First-principles data

an intermediate of the gas-phase oxidative addition Rh(CH2CHCH2)(CO)2 + H2 → RhH2(CH2CHCH2)(CO)2, singlet, with both the old and the new bonds by r2SCAN-D4//ωB97X-D3(BJ) (remark: not checked against measurements) → relative enthalpy at 298 K (vs. separated reactants) 39.2 kJ mol⁻¹
entrance-channel complex for gas-phase formation of Cu(SiH2Cl) from CuCl and SiH2 by insertion, in the singlet electronic state by PW6B95-D3(BJ)//ωB97X-D3(BJ) (remark: not checked against measurements) → relative enthalpy at 298 K (vs. separated reactants) -186.1 kJ mol⁻¹
ligand-transfer intermediate in the gas-phase reaction NbCl5 + AlH(CH3)2 → NbHCl4 + Al(CH3)2Cl, singlet, with both the reactant and the product bonds by ωB97M-V//ωB97X-D3(BJ) (remark: not checked against measurements) → relative enthalpy at 298 K (vs. separated reactants) -138.9 kJ mol⁻¹
product complex of the gas-phase protolysis Rh(Me-amd)(CO)2 + HI → RhI(CO)2 + HMe-amd, singlet; HMe-amd: N,N'-dimethylacetamidine, Me-amd: N,N'-dimethylacetamidinate by r2SCAN-D4//ωB97X-D3(BJ) (remark: not checked against measurements) → relative enthalpy at 298 K (vs. separated reactants) -160.1 kJ mol⁻¹